First-principles data

formula	symmetry	functional	DD-r2SCANH minimum direct gap minus fundamental gap [eV]
monoclinic Bi2CdS4	C2/m, No. 12	DD-r²SCANH with spin-orbit coupling	0.18
tetragonal cadmium diarsenide	I4122, No. 98	DD-r²SCANH with spin-orbit coupling	0.53
SiC	R-3m	DD-r²SCANH	1.63
orthorhombic Si6Se	Cmcm, No. 63	DD-r²SCANH with spin-orbit coupling	0.00
monoclinic Mg2TaN3	P21/c, No. 14	DD-r²SCANH with spin-orbit coupling	0.00
monoclinic Zn3Al2Sb2Te3	C2, No. 5	DD-r²SCANH with spin-orbit coupling	0.00
cubic Zn4B6O12Se	I-43m, No. 217	DD-r²SCANH with spin-orbit coupling	0.00
wurtzite ZnS	P63mc	DD-r²SCANH with spin-orbit coupling	0.00